DFT results

Compound	Space group	Case	Method	Remark	Result
Al3GaInSb5	R3m	under biaxial strain of +3% in the (0001) plane	HSE06	-	calculated smallest direct gap 0.470 eV
Pt2WMoNbSi6	P1	P1 ordering, 0% unlike pairs	r²SCAN+SOC	doubtful: it includes the strain energy of another functional's geometry	energy of formation -0.27 eV per atom